Computed values

Formula; System; Functional; Remark; log10 θ_mol,eq (fractional, non-reactive) at 250 °C
amorphous HfO2 with 6.7 OH per nm²; "tetrakis(dimethylamido)hafnium adsorbed on a full inhibitor layer of (3-aminopropyl)triethoxysilane (bound by APTES + H* → SiC7H18NO2* + C2H6O; 1.7 per nm²), less one molecule per cell,, 1.19 nm² cell, gas at 10 Pa"; transition-state theory on optB88-vdW//r2SCAN+rVV10; "not checked against measurements; one patch of a glass that a learned potential made; the reference layer relaxed to a lower form; with estimated vibrations"; -2.8
amorphous SiO2 with 4.1×10¹⁴ OH/cm²; "triisobutylaluminium adsorbed on a full inhibitor layer of (dimethylamino)trimethylsilane (bound by SiMe3(NMe2) + H* → SiC3H9* + C2H7N; 2.8 per nm²), less one molecule per cell,, in-plane cell area 1.45 nm², pressure of the gas 10 Pa"; transition-state theory on optB88-vdW//r2SCAN+rVV10; "not checked against measurements; one patch of a glass that a learned potential made; the slab has a lower form; with estimated vibrations"; -4.1
a-Si3N4 surface bearing 4.3 NH2 groups and 4.3 NH groups per nm²; "bis(ethylcyclopentadienyl)ruthenium adsorbed on a full inhibitor layer of (3-aminopropyl)triethoxysilane (bound by APTES → SiC9H22NO3* + H*; 1.7 per nm²), less one molecule per cell,, in-plane cell area 1.16 nm², pressure of the gas 10 Pa"; transition-state theory on ωB97M-V//r2SCAN+rVV10; "not checked against measurements; one patch of a glass that a learned potential made; the slab has a lower form; with estimated vibrations"; -1.9
bare TiN(100) slab; "bis(ethylcyclopentadienyl)ruthenium adsorbed on a full inhibitor layer of octylphosphonic acid (bound by OctPO3H2 → PC8H18O3* + ½ H2; 5.0 per nm²), in-plane cell area 1.78 nm², pressure of the gas 10 Pa"; transition-state theory on rev-vdW-DF2//r2SCAN+rVV10; "not checked against measurements; its electronic state is in doubt; with estimated vibrations"; -11.0
clean (0001) facet of Ru; "bis(ethylcyclopentadienyl)ruthenium adsorbed on a full inhibitor layer of 1,3-diisopropylimidazol-2-ylidene (bound by IiPr → C9H15N2* + ½ H2; 1.9 per nm²), in-plane cell area 1.57 nm², pressure of the gas 10 Pa"; transition-state theory on r2SCAN+rVV10; "not checked against measurements; with estimated vibrations"; -8.7
clean (110) facet of W; "bis(acetylacetonato)dioxomolybdenum adsorbed on a full inhibitor layer of aniline (bound by aniline → C6H6N* + ½ H2; 2.7 per nm²), in-plane cell area 1.48 nm², pressure of the gas 10 Pa"; transition-state theory on r2SCAN+rVV10; "not checked against measurements; with estimated vibrations"; 0.0
clean (111) facet of Cu; "tricarbonyl(trimethylenemethane)ruthenium adsorbed on a full inhibitor layer of butyl(dimethylamino)dimethylsilane (bound by SiMe2(nBu)(NMe2) → SiC8H20N* + ½ H2; 1.3 per nm²), in-plane cell area 1.48 nm², pressure of the gas 10 Pa"; transition-state theory on optB88-vdW//r2SCAN+rVV10; "not checked against measurements; with estimated vibrations"; -6.4
H/Si0.5Ge0.5(100)-(2×1) (two H per dimer, one on each atom); MoOCl4 adsorbed, in-plane cell area 1.22 nm², pressure of the gas 10 Pa; transition-state theory on rev-vdW-DF2//r2SCAN+rVV10; "not checked against measurements; an electron probably moves on adsorption; one random arrangement of the alloy"; -5.3